Simulation summary

crystal & space group & functional & result \\
\hline
Hg2TiTe4 & I-4 & r²SCAN+rVV10 & min. optical phonon freq. (Γ point) 25 1/cm; wavenumber of the highest vibrational mode at the Brillouin zone center with TO–LO splitting 291 1/cm \\
LiAlTe2 & I-42d & r²SCAN+rVV10 & min. optical phonon freq. (Γ point) 53 1/cm; wavenumber of the highest vibrational mode at the Brillouin zone center with TO–LO splitting 358 1/cm; average polar-mode frequency ⟨ω⟩ 236 1/cm \\
cubic spinel ZIS & - & r²SCAN+rVV10 & min. optical phonon freq. (Γ point) 52 1/cm; wavenumber of the highest vibrational mode at the Brillouin zone center with TO–LO splitting 363 1/cm \\
monoclinic magnesium tetraphosphide (MgP$_4$) & P2$_1$/c, no. 14 & r²SCAN+rVV10 & min. optical phonon freq. (Γ point) 131 1/cm; wavenumber of the highest vibrational mode at the Brillouin zone center with TO–LO splitting 492 1/cm \\
Na3IrF6 & R-3 & r²SCAN+rVV10 & min. optical phonon freq. (Γ point) 106 1/cm; wavenumber of the highest vibrational mode at the Brillouin zone center with TO–LO splitting 571 1/cm \\
hexagonal KBaP (potassium barium phosphide) & P6$_3$/mmc, no. 194 & r²SCAN+rVV10 & min. optical phonon freq. (Γ point) 69 1/cm; wavenumber of the highest vibrational mode at the Brillouin zone center with TO–LO splitting 252 1/cm; average polar-mode frequency ⟨ω⟩ 103 1/cm \\
orthorhombic YTeI & Pmmn, no. 59 & r²SCAN+rVV10 & min. optical phonon freq. (Γ point) 43 1/cm; wavenumber of the highest vibrational mode at the Brillouin zone center with TO–LO splitting 211 1/cm \\
monoclinic TlAlS$_2$ (thallium aluminum sulfide) & C2/c, no. 15 & r²SCAN+rVV10 & min. optical phonon freq. (Γ point) 18 1/cm; wavenumber of the highest vibrational mode at the Brillouin zone center with TO–LO splitting 509 1/cm \\
orthorhombic Hg$_2$Zn$_3$(CN)$_4$Cl$_2$ & C222, no. 21 & r²SCAN+rVV10 & min. optical phonon freq. (Γ point) -13 1/cm; wavenumber of the highest vibrational mode at the Brillouin zone center with TO–LO splitting 2264 1/cm \\
NaAlI4 & Pmn21 & r²SCAN+rVV10 & min. optical phonon freq. (Γ point) 19 1/cm; wavenumber of the highest vibrational mode at the Brillouin zone center with TO–LO splitting 366 1/cm \\
monoclinic La$_2$O(IO$_3$)(IO$_4$) & Pc, no. 7 & r²SCAN+rVV10 & min. optical phonon freq. (Γ point) 35 1/cm; wavenumber of the highest vibrational mode at the Brillouin zone center with TO–LO splitting 813 1/cm; minimum eigenvalue of the static dielectric tensor 17.31 \\
monoclinic V$_2$Te$_4$O$_{13}$ & P2$_1$/c, no. 14 & r²SCAN+D4 & min. optical phonon freq. (Γ point) 25 1/cm; wavenumber of the highest vibrational mode at the Brillouin zone center with TO–LO splitting 980 1/cm; minimum eigenvalue of the static dielectric tensor 18.15 \\
monoclinic KNaBe$_2$F$_6$ (potassium sodium beryllium fluoride) & Cm, no. 8 & r²SCAN+rVV10 & min. optical phonon freq. (Γ point) -51 1/cm; wavenumber of the highest vibrational mode at the Brillouin zone center with TO–LO splitting 1025 1/cm \\
GaTeCl & Pnnm & r²SCAN+D4 & min. optical phonon freq. (Γ point) 21 1/cm; wavenumber of the highest vibrational mode at the Brillouin zone center with TO–LO splitting 382 1/cm \\
monoclinic Cs$_2$KSc$_3$Zr$_2$S$_{10}$ & Cm, no. 8 & r²SCAN+rVV10 & min. optical phonon freq. (Γ point) 46 1/cm; wavenumber of the highest vibrational mode at the Brillouin zone center with TO–LO splitting 377 1/cm \\
Sn2SeI2 & R-3m & r²SCAN+rVV10 & min. optical phonon freq. (Γ point) 40 1/cm; wavenumber of the highest vibrational mode at the Brillouin zone center with TO–LO splitting 158 1/cm; average polar-mode frequency ⟨ω⟩ 40 1/cm \\
LiSrAlSb2 & I-4m2 & r²SCAN+rVV10 & min. optical phonon freq. (Γ point) 71 1/cm; wavenumber of the highest vibrational mode at the Brillouin zone center with TO–LO splitting 359 1/cm; average polar-mode frequency ⟨ω⟩ 81 1/cm \\
monoclinic Na$_3$Pb$_2$Cl$_7$ (sodium lead chloride) & C2/m, no. 12 & r²SCAN+rVV10 & min. optical phonon freq. (Γ point) -47 1/cm; wavenumber of the highest vibrational mode at the Brillouin zone center with TO–LO splitting 263 1/cm \\
monoclinic BiB$_3$S$_6$ & P2$_1$/c, no. 14 & r²SCAN+rVV10 & min. optical phonon freq. (Γ point) 19 1/cm; wavenumber of the highest vibrational mode at the Brillouin zone center with TO–LO splitting 986 1/cm \\
chalcopyrite copper gallium sulfide & I$\bar{4}$2d, no. 122 & r²SCAN+rVV10 & min. optical phonon freq. (Γ point) 83 1/cm; wavenumber of the highest vibrational mode at the Brillouin zone center with TO–LO splitting 395 1/cm \\
RbCaBr3 & Pm-3m & r²SCAN+rVV10 & min. optical phonon freq. (Γ point) 17 1/cm; wavenumber of the highest vibrational mode at the Brillouin zone center with TO–LO splitting 266 1/cm; average polar-mode frequency ⟨ω⟩ 17 1/cm \\
GeAsSe & Amm2 & r²SCAN+rVV10 & min. optical phonon freq. (Γ point) 35 1/cm; wavenumber of the highest vibrational mode at the Brillouin zone center with TO–LO splitting 329 1/cm \\
monoclinic PtZrSe$_4$ (platinum zirconium selenide) & P2/c, no. 13 & r²SCAN+rVV10 & min. optical phonon freq. (Γ point) -37 1/cm; wavenumber of the highest vibrational mode at the Brillouin zone center with TO–LO splitting 257 1/cm \\
trigonal KBe$_2$F$_5$ (potassium beryllium fluoride) & P321, no. 150 & r²SCAN+rVV10 & min. optical phonon freq. (Γ point) 37 1/cm; wavenumber of the highest vibrational mode at the Brillouin zone center with TO–LO splitting 1058 1/cm \\
monoclinic K$_2$AgAuTe$_2$ (potassium silver gold telluride) & P2/m, no. 10 & r²SCAN+rVV10 & min. optical phonon freq. (Γ point) 39 1/cm; wavenumber of the highest vibrational mode at the Brillouin zone center with TO–LO splitting 222 1/cm \\
wurtzite magnesium selenide & - & r²SCAN+rVV10 & min. optical phonon freq. (Γ point) 59 1/cm; wavenumber of the highest vibrational mode at the Brillouin zone center with TO–LO splitting 347 1/cm; average polar-mode frequency ⟨ω⟩ 274 1/cm \\
triclinic LiBr$_3$·2H$_2$O & P1, no. 1 & r²SCAN+rVV10 & min. optical phonon freq. (Γ point) 50 1/cm; wavenumber of the highest vibrational mode at the Brillouin zone center with TO–LO splitting 3724 1/cm \\
orthorhombic K$_2$AuAs (potassium gold arsenide) & Cmcm, no. 63 & r²SCAN+rVV10 & min. optical phonon freq. (Γ point) 46 1/cm; wavenumber of the highest vibrational mode at the Brillouin zone center with TO–LO splitting 231 1/cm \\
monoclinic TeSeO$_4$ & P2$_1$, no. 4 & r²SCAN+rVV10 & min. optical phonon freq. (Γ point) 38 1/cm; wavenumber of the highest vibrational mode at the Brillouin zone center with TO–LO splitting 907 1/cm; minimum eigenvalue of the static dielectric tensor 20.91 \\
half-Heusler LiMgBi & F$\bar{4}$3m, no. 216 & r²SCAN+rVV10 & min. optical phonon freq. (Γ point) 204 1/cm; wavenumber of the highest vibrational mode at the Brillouin zone center with TO–LO splitting 279 1/cm \\
orthorhombic CsBiMgSe$_3$ (cesium bismuth magnesium selenide) & Cmcm, no. 63 & r²SCAN+rVV10 & min. optical phonon freq. (Γ point) 23 1/cm; wavenumber of the highest vibrational mode at the Brillouin zone center with TO–LO splitting 327 1/cm \\
Au4P2S6 & C2/m & r²SCAN+D4 & min. optical phonon freq. (Γ point) -106 1/cm; wavenumber of the highest vibrational mode at the Brillouin zone center with TO–LO splitting 596 1/cm \\